crystal & symmetry & system & experiment & functional & remark & result \\
\hline
CsH3Na2 & Immm & - & - & r2SCAN+D3(BJ) & - & directionally averaged hole effective mass (harmonic mean) 1.087 m₀ \\
BaCdSn & P63/mmc & - & - & r²SCAN & - & frequency of the lowest Γ-point optical mode (negative values denote imaginary frequencies) 32.20 cm^-1 \\
AsIn3P2 & Imm2 & - & - & GFN1-xTB (tight binding) & - & mean atomic volume 27 Å³ per atom \\
F3NSr3 & P21/m & - & - & r²SCAN & - & E_f -3.0 eV per atom \\
Cu3PO4 & P-3m1 & - & - & HISS+SOC & - & calculated band gap Eg 2.6 eV \\
C2Mo2Zr & Immm & - & - & GGA-PBEsol & - & mean atomic volume 13 Å³ per atom \\
Fe3W & Pm-3m & - & - & GGA-PBEsol & - & frequency of the lowest Γ-point optical mode (negative values denote imaginary frequencies) 170.3 cm^-1 \\
Hf3Sb & Pm-3m & - & - & rev-vdW-DF2 & - & N(E) within ~0.2 eV of EF 1.100 states/eV per atom; avg. Fermi velocity vF 3.350 10⁵ m/s \\
Au4LuSn & P6/mmm & - & - & WC & - & N(E) within ~0.2 eV of EF 0.416 states/eV per atom \\
Cu2MoPt3 & P4/mmm & - & - & EAM (force field) & - & frequency of the lowest Γ-point optical mode (negative values denote imaginary frequencies) 55.66 cm^-1 \\
YAlIn2N4 & P-42m & - & - & HSE & - & mean atomic volume 15 Å³ per atom \\
AsCd2ClI2Mg & Pm & on the lattice of MgZn2AsClI2 & - & r²SCAN & without LO-TO splitting & maximum zone-center phonon frequency (no LO-TO splitting) 337 cm^-1 \\
half-Heusler NbRuSb & - & -1.2% biaxial strain in the (001) plane & - & r²SCAN & - & mean atomic volume 19 Å³ per atom \\
Ag2In2LaMg & P-3m1 & - & - & HSE & - & calculated band gap Eg 0.0 eV \\
InN3Sc2 & P-3m1 & +0.5% uniaxial strain along [0001] & - & r²SCAN & - & mean atomic volume 12 Å³ per atom \\
Sr2SnSiGe & Pm & - & - & BEEF-vdW & - & N(E) within ~0.2 eV of EF 0.356 states/eV per atom \\
Al2Ga2InP5 & I-4m2 & - & - & GGA-PBEsol & - & E_f -0.4 eV per atom \\
MgSnBr6 & R-3 & +3% biaxial strain in the (0001) plane, other dimensions held & - & r²SCAN & - & frequency of the lowest Γ-point optical mode (negative values denote imaginary frequencies) 53.40 cm^-1; mean electronic dielectric constant ε∞ 4.314; zero-frequency electronic refractive index (directional average) 2.077 \\
AsIn8P7 & R3m & - & - & LDA & doubtful: the gap is so narrow that the bands may be inverted & directionally averaged hole effective mass (harmonic mean) 0.095 m₀ \\
Br & I4/m & - & - & TASK & - & calculated minimum direct band gap 2.368 eV \\
Al3As4B2Sb & R3m & - & - & MACE-MPA-0 (machine-learned potential) & without LO-TO splitting & maximum zone-center phonon frequency (no LO-TO splitting) 479 cm^-1 \\
AgAu3Hf2 & P4mm & - & - & GGA-PBEsol & - & frequency of the lowest Γ-point optical mode (negative values denote imaginary frequencies) 54.64 cm^-1 \\
CSi & P42/mnm & - & CSi (4H, P63mc): band gap 3.3 eV & r2SCAN+SOC & - & calculated band gap Eg 2.4 eV \\
S5SeZr3 & R3 & - & - & HSE06+D3(BJ) & - & calculated band gap Eg 1.2 eV \\